Simulation summary

Calculations on interstitial hydrogen (H<sub>i</sub>) diffusion in cobalt metal (#194) (ferromagnetic, no tunneling, in the slowest direction, nearly isotropic) with RPBE + harmonic transition-state theory (remark: this method missed its lab check on activation energies) yield a log10 of the diffusion coefficient in m²/s at 100 °C of -13.9, a log10 of the diffusion coefficient in m²/s at 400 °C of -10.4, a log10 of the diffusion coefficient in m²/s at 800 °C of -8.8, an activation energy for diffusion from the Arrhenius slope at 400 °C of 0.57 eV and a log₁₀[D₀/(m² s⁻¹)] at 400 °C of -6.1.

Calculations on interstitial sulfur (S<sub>i</sub>) diffusion in scandium trialuminide (#221) with PBEsol + harmonic transition-state theory on rescaled r2SCAN geometries and vibrations (remark: not checked against measurements; most of the impurity would be trapped at vacancies, so a measured diffusivity would be lower) yield a log10 of the diffusion coefficient in m²/s at 100 °C of -16.7, a log10 of the diffusion coefficient in m²/s at 400 °C of -12.4, a log10 of the diffusion coefficient in m²/s at 800 °C of -10.5, an activation energy for diffusion from the Arrhenius slope at 400 °C of 0.71 eV and a log₁₀[D₀/(m² s⁻¹)] at 400 °C of -7.1.

Calculations on interstitial boron (B<sub>i</sub>) diffusion in titanium (#194) (along the fastest diffusion direction, in the (001) plane) with r2SCAN + harmonic transition-state theory (remark: this method missed its lab check on diffusivities) yield a log10 of the diffusion coefficient in m²/s at 100 °C of -22.8, a log10 of the diffusion coefficient in m²/s at 400 °C of -15.2, a log10 of the diffusion coefficient in m²/s at 800 °C of -11.6, an activation energy for diffusion from the Arrhenius slope at 400 °C of 1.27 eV and a log₁₀[D₀/(m² s⁻¹)] at 400 °C of -5.7.

With RPBE + harmonic transition-state theory on rescaled r2SCAN geometries and vibrations, we obtain for interstitial chlorine (Cl<sub>i</sub>) diffusion in copper (#225) (remark: not checked against measurements; the small cell strains the interstitial, raising its energy; the small cell strains the saddle, raising its energy; most of the impurity would be trapped at vacancies, so a measured diffusivity would be lower) a log10 of the diffusion coefficient in m²/s at 100 °C of -9.3, a log10 of the diffusion coefficient in m²/s at 400 °C of -8.1, a log10 of the diffusion coefficient in m²/s at 800 °C of -7.5, an activation energy for diffusion from the Arrhenius slope at 400 °C of 0.21 eV and a log₁₀[D₀/(m² s⁻¹)] at 400 °C of -6.5.

Calculations on C migration by the interstitial mechanism in CuAl2 (I4/mcm) (in the fastest direction, along [001]) with RPBE + harmonic transition-state theory on rescaled r2SCAN geometries and vibrations (remark: not checked against measurements) yield a log10 of the diffusion coefficient in m²/s at 100 °C of -15.9, a log10 of the diffusion coefficient in m²/s at 400 °C of -11.3, a log10 of the diffusion coefficient in m²/s at 800 °C of -9.1, an activation energy for diffusion from the Arrhenius slope at 400 °C of 0.78 eV and a log₁₀[D₀/(m² s⁻¹)] at 400 °C of -5.4.

With RPBE + harmonic transition-state theory on rescaled r2SCAN geometries and vibrations, we obtain for F migration by the interstitial mechanism in TiSi2 (Fddd) (with a the shortest axis and c the longest, in the slowest direction, along [010]) (remark: not checked against measurements; most of the impurity would be trapped at vacancies, so a measured diffusivity would be lower) a log10 of the diffusion coefficient in m²/s at 100 °C of -13.2, a log10 of the diffusion coefficient in m²/s at 400 °C of -10.3, a log10 of the diffusion coefficient in m²/s at 800 °C of -9.1, an activation energy for diffusion from the Arrhenius slope at 400 °C of 0.47 eV and a log₁₀[D₀/(m² s⁻¹)] at 400 °C of -6.9.

Calculations on S migration by the interstitial mechanism in Pd (Fm-3m) with r2SCAN + harmonic transition-state theory (remark: not checked against measurements; run without spin, though r2SCAN would give the crystal moments; most of the impurity would be trapped at vacancies, so a measured diffusivity would be lower) yield a log10 of the diffusion coefficient in m²/s at 100 °C of -21.0, a log10 of the diffusion coefficient in m²/s at 400 °C of -14.4, a log10 of the diffusion coefficient in m²/s at 800 °C of -11.3, an activation energy for diffusion from the Arrhenius slope at 400 °C of 1.10 eV and a log₁₀[D₀/(m² s⁻¹)] at 400 °C of -6.1.

Calculations on interstitial hydrogen (H<sub>i</sub>) diffusion in zirconium disilicide (#63) (excluding tunneling effects, slowest principal axis of D, parallel to [010]) with PBEsol + harmonic transition-state theory on rescaled r2SCAN geometries and vibrations (remark: not checked against measurements; most of the impurity would be trapped at vacancies, so a measured diffusivity would be lower) yield a log10 of the diffusion coefficient in m²/s at 100 °C of -13.1, a log10 of the diffusion coefficient in m²/s at 400 °C of -9.8, a log10 of the diffusion coefficient in m²/s at 800 °C of -8.4, an activation energy for diffusion from the Arrhenius slope at 400 °C of 0.54 eV and a log₁₀[D₀/(m² s⁻¹)] at 400 °C of -5.8.

With RPBE + harmonic transition-state theory on rescaled r2SCAN geometries and vibrations, we obtain for F migration by the interstitial mechanism in TiAl (P4/mmm) (in the fastest direction, along [001]) (remark: not checked against measurements; run without spin, though r2SCAN would give the crystal moments) a log10 of the diffusion coefficient in m²/s at 100 °C of -13.2, a log10 of the diffusion coefficient in m²/s at 400 °C of -10.0, a log10 of the diffusion coefficient in m²/s at 800 °C of -8.5, an activation energy for diffusion from the Arrhenius slope at 400 °C of 0.53 eV and a log₁₀[D₀/(m² s⁻¹)] at 400 °C of -6.0.

With PBEsol + harmonic transition-state theory on rescaled r2SCAN geometries and vibrations, we obtain for interstitial bromine (Br<sub>i</sub>) diffusion in molybdenum (#229) (remark: not checked against measurements; the small cell strains the interstitial, raising its energy; the small cell strains the saddle, raising its energy; rough, as the barrier is comparable to kT; most of the impurity would be trapped at vacancies, so a measured diffusivity would be lower) a log10 of the diffusion coefficient in m²/s at 100 °C of -8.6, a log10 of the diffusion coefficient in m²/s at 400 °C of -8.3, a log10 of the diffusion coefficient in m²/s at 800 °C of -8.2, an activation energy for diffusion from the Arrhenius slope at 400 °C of 0.05 eV and a log₁₀[D₀/(m² s⁻¹)] at 400 °C of -8.0.

Calculations on interstitial helium (He<sub>i</sub>) diffusion in tantalum(III) nitride (#187) (in the direction of most rapid transport, [001]) with r2SCAN+rVV10 + harmonic transition-state theory on rescaled r2SCAN geometries and vibrations (remark: not checked against measurements; most of the impurity would be trapped at vacancies, so a measured diffusivity would be lower) yield a log10 of the diffusion coefficient in m²/s at 100 °C of -20.2, a log10 of the diffusion coefficient in m²/s at 400 °C of -13.9, a log10 of the diffusion coefficient in m²/s at 800 °C of -10.9, an activation energy for diffusion from the Arrhenius slope at 400 °C of 1.06 eV and a log₁₀[D₀/(m² s⁻¹)] at 400 °C of -6.0.

With PBEsol + harmonic transition-state theory on rescaled r2SCAN geometries and vibrations, we obtain for interstitial phosphorus (P<sub>i</sub>) diffusion in iridium (#225) (remark: not checked against measurements; the small cell strains the interstitial, raising its energy; the small cell strains the saddle, raising its energy; most of the impurity would be trapped at vacancies, so a measured diffusivity would be lower) a log10 of the diffusion coefficient in m²/s at 100 °C of -37.1, a log10 of the diffusion coefficient in m²/s at 400 °C of -23.3, a log10 of the diffusion coefficient in m²/s at 800 °C of -16.9, an activation energy for diffusion from the Arrhenius slope at 400 °C of 2.30 eV and a log₁₀[D₀/(m² s⁻¹)] at 400 °C of -6.1.

Calculations on interstitial nitrogen (N<sub>i</sub>) diffusion in wolfram (#229) with RPBE + harmonic transition-state theory on rescaled r2SCAN geometries and vibrations (remark: the same calculation in r2SCAN missed its lab check on diffusivities) yield a log10 of the diffusion coefficient in m²/s at 100 °C of -16.6, a log10 of the diffusion coefficient in m²/s at 400 °C of -12.3, a log10 of the diffusion coefficient in m²/s at 800 °C of -10.3, an activation energy for diffusion from the Arrhenius slope at 400 °C of 0.72 eV and a log₁₀[D₀/(m² s⁻¹)] at 400 °C of -6.9.

With r2SCAN + harmonic transition-state theory, we obtain for interstitial carbon (C<sub>i</sub>) diffusion in iridium monosilicide (#62) (in the direction of most rapid transport, [001]) (remark: not checked against measurements) a log10 of the diffusion coefficient in m²/s at 100 °C of -27.2, a log10 of the diffusion coefficient in m²/s at 400 °C of -17.7, a log10 of the diffusion coefficient in m²/s at 800 °C of -13.3, an activation energy for diffusion from the Arrhenius slope at 400 °C of 1.57 eV and a log₁₀[D₀/(m² s⁻¹)] at 400 °C of -5.9.

With r2SCAN + harmonic transition-state theory, we obtain for interstitial carbon (C<sub>i</sub>) diffusion in ruthenium monoaluminide (#221) (remark: not checked against measurements) a log10 of the diffusion coefficient in m²/s at 100 °C of -29.4, a log10 of the diffusion coefficient in m²/s at 400 °C of -19.1, a log10 of the diffusion coefficient in m²/s at 800 °C of -14.2, an activation energy for diffusion from the Arrhenius slope at 400 °C of 1.73 eV and a log₁₀[D₀/(m² s⁻¹)] at 400 °C of -6.1.

Calculations on one fluorine atom introduced into the amorphous Ru<sub>50</sub>Ta<sub>50</sub> structure (averaged over cells, tunneling neglected) with RPBE + harmonic transition-state theory on rescaled r2SCAN geometries and vibrations (remark: not checked against measurements; a saddle's energy may be too low, if the glass itself settled; for H in metallic glasses such barriers are mostly above the measured ones; a learned potential made the glass; may be off by several orders of magnitude) yield a log10 of the diffusion coefficient in m²/s at 25 °C of -33.9, a log10 of the diffusion coefficient in m²/s at 100 °C of -28.4 and a log10 of the diffusion coefficient in m²/s at 400 °C of -18.7.

With r2SCAN + harmonic transition-state theory, we obtain for interstitial hydrogen (H<sub>i</sub>) diffusion in vanadium disilicide (#180) (over-barrier hopping only, along [001], where diffusion is fastest) (remark: not checked against measurements) a log10 of the diffusion coefficient in m²/s at 100 °C of -11.9, a log10 of the diffusion coefficient in m²/s at 400 °C of -9.4, a log10 of the diffusion coefficient in m²/s at 800 °C of -8.2, an activation energy for diffusion from the Arrhenius slope at 400 °C of 0.42 eV and a log₁₀[D₀/(m² s⁻¹)] at 400 °C of -6.2.

Calculations on interstitial oxygen (O<sub>i</sub>) diffusion in gold (#225) with PBEsol + harmonic transition-state theory on rescaled r2SCAN geometries and vibrations (remark: the same calculation in r2SCAN missed its lab check on diffusivities; most of the impurity would be trapped at vacancies, so a measured diffusivity would be lower) yield a log10 of the diffusion coefficient in m²/s at 100 °C of -13.9, a log10 of the diffusion coefficient in m²/s at 400 °C of -10.5, a log10 of the diffusion coefficient in m²/s at 800 °C of -8.9, an activation energy for diffusion from the Arrhenius slope at 400 °C of 0.56 eV and a log₁₀[D₀/(m² s⁻¹)] at 400 °C of -6.3.

Calculations on interstitial hydrogen (H<sub>i</sub>) diffusion in zirconium(IV) carbide (#225) (ignoring quantum-mechanical tunneling) with r2SCAN+rVV10 + harmonic transition-state theory on rescaled r2SCAN geometries and vibrations (remark: not checked against measurements; most of the impurity would be trapped at vacancies, so a measured diffusivity would be lower) yield a log10 of the diffusion coefficient in m²/s at 100 °C of -15.2, a log10 of the diffusion coefficient in m²/s at 400 °C of -11.5, a log10 of the diffusion coefficient in m²/s at 800 °C of -9.8, an activation energy for diffusion from the Arrhenius slope at 400 °C of 0.62 eV and a log₁₀[D₀/(m² s⁻¹)] at 400 °C of -6.9.

Calculations on O migration by the interstitial mechanism in Mo3Al (Pm-3n) with PBEsol + harmonic transition-state theory on rescaled r2SCAN geometries and vibrations (remark: not checked against measurements) yield a log10 of the diffusion coefficient in m²/s at 100 °C of -11.0, a log10 of the diffusion coefficient in m²/s at 400 °C of -9.0, a log10 of the diffusion coefficient in m²/s at 800 °C of -8.2, an activation energy for diffusion from the Arrhenius slope at 400 °C of 0.32 eV and a log₁₀[D₀/(m² s⁻¹)] at 400 °C of -6.6.

With RPBE + harmonic transition-state theory on rescaled r2SCAN geometries and vibrations, we obtain for H migration by the interstitial mechanism in Ti2CN (I41/amd) (no tunneling, in the slowest direction, within the (001) plane) (remark: not checked against measurements; most of the impurity would be trapped at vacancies, so a measured diffusivity would be lower) a log10 of the diffusion coefficient in m²/s at 100 °C of -12.4, a log10 of the diffusion coefficient in m²/s at 400 °C of -9.9, a log10 of the diffusion coefficient in m²/s at 800 °C of -8.8, an activation energy for diffusion from the Arrhenius slope at 400 °C of 0.41 eV and a log₁₀[D₀/(m² s⁻¹)] at 400 °C of -6.8.

Calculations on interstitial hydrogen (H<sub>i</sub>) diffusion in dinickel silicide (#62) (excluding tunneling effects, slowest principal axis of D, parallel to [100]) with RPBE + harmonic transition-state theory on rescaled r2SCAN geometries and vibrations (remark: not checked against measurements; reaching this path from the most stable site may cost more) yield a log10 of the diffusion coefficient in m²/s at 100 °C of -12.3, a log10 of the diffusion coefficient in m²/s at 400 °C of -9.5, a log10 of the diffusion coefficient in m²/s at 800 °C of -8.3, an activation energy for diffusion from the Arrhenius slope at 400 °C of 0.45 eV and a log₁₀[D₀/(m² s⁻¹)] at 400 °C of -6.1.

Calculations on interstitial oxygen (O<sub>i</sub>) diffusion in trimolybdenum silicide (#223) with r2SCAN + harmonic transition-state theory (remark: not checked against measurements) yield a log10 of the diffusion coefficient in m²/s at 100 °C of -18.1, a log10 of the diffusion coefficient in m²/s at 400 °C of -13.0, a log10 of the diffusion coefficient in m²/s at 800 °C of -10.6, an activation energy for diffusion from the Arrhenius slope at 400 °C of 0.85 eV and a log₁₀[D₀/(m² s⁻¹)] at 400 °C of -6.6.

Calculations on interstitial oxygen (O<sub>i</sub>) diffusion in elemental ruthenium (#194) (along the slowest direction, in the (001) plane) with r2SCAN + harmonic transition-state theory (remark: this method missed its lab check on diffusivities; reaching this path from the most stable site may cost more) yield a log10 of the diffusion coefficient in m²/s at 100 °C of -25.7, a log10 of the diffusion coefficient in m²/s at 400 °C of -17.0, a log10 of the diffusion coefficient in m²/s at 800 °C of -13.0, an activation energy for diffusion from the Arrhenius slope at 400 °C of 1.44 eV and a log₁₀[D₀/(m² s⁻¹)] at 400 °C of -6.2.